First-principles data

Ta2N (P-31m), Ti diffusing interstitially by r2SCAN meta-GGA (remark: not checked against measurements; a lower, disordered structure isn't counted; a lower path may be missing) → in-plane migration barrier, (001) plane 1.00 eV, E_m (3D) 1.04 eV, formation energy of the highest transition state for Ti migration, referenced to bulk Ti 7.94 eV
BN (F-43m), vacancy of N next to interstitial H, in its lowest form at each charge by HSE06 hybrid DFT (remark: not checked against measurements) → P_min (q = +1, E_F at VBM), lowest principal value of the elastic dipole tensor P_ij (P > 0 for expansion) 1.7 eV, middle principal elastic dipole moment at charge +1, Fermi level at VBM (sign convention: positive expands the crystal) 1.7 eV, P_max(q = +1, E_F = E_VBM), largest eigenvalue of the elastic dipole tensor (positive = expansion) 13.1 eV
SiI3 on the Ru/Si-terminated CsCl-type RuSi(110) surface by rev-vdW-DF2 → Bader net charge Q_ads 0.00 e, ΔΦ (after minus before adsorption) at one adsorbate per 0.97 nm² -0.23 eV, highest harmonic vibrational frequency of the adsorbate 399 cm⁻¹
gaseous AlMe3(py), name: trimethyl(pyridine)aluminium by ωB97M-V without VV10//ωB97X-D3(BJ) (remark: not checked against measurements) → orientationally averaged static electronic polarizability 19.4 Å³
fluorinated bixbyite In2O3(111) surface (10.1 F/nm²), surface In atom (bonded to 2 F and 4 O; 2.1 Å below the surface's top heavy atom; one of 7 alike) by r2SCAN ΔSCF on r2SCAN+rVV10 geometries (remark: its lab check passed, but had no case like this; one of several forms of this termination) → In 3d5/2 chemical shift referenced to the substrate's own In 3d5/2 line 0.66 eV, In 3d5/2 core-level shift excluding final-state screening, relative to the same line of the substrate 0.37 eV, In 3d5/2 XPS shift due to final-state effects, measured from the substrate's own peak 0.29 eV
a-InGaZnO (In:Ga:Zn = 3:1:1), Ga atom (bonded to 5 O; 3.55 Å from the defect) at interstitial H (charge +1; as a hydroxyl; nearest metals In at 2.4 Å, In at 2.5 Å, In at 2.6 Å, Ga at 3.1 Å and In at 3.1 Å) by HSE06 on r2SCAN geometries (remark: such values missed their lab check; a learned potential made the glass) → ⁷¹Ga quadrupolar coupling constant C_Q 15.3 MHz
ordered In0.75Al0.25As (P-43m), P_i, an ordered alloy by r2SCAN+rVV10 (remark: the spin is unsure; a lower state may be missing) → number of unpaired electrons in the +1 charge state 0.0, number of unpaired electrons in the 0 charge state 1, P local moment for q = 0 (PAW sphere) 0.20 μB
α-Al2O3 (R-3c), Ga on Al's site, charge +1, spin 1/2, about C1 symmetry, nucleus: O with 3 Al at 1.87 to 1.95 Å and 1 Ga at 2.04 Å, 2.67 Å from the atom with the most spin by r2SCAN on HSE06 geometries → ¹⁷O quadrupole coupling constant 2.33 MHz, net spin within the atom's Voronoi cell 0.026 electrons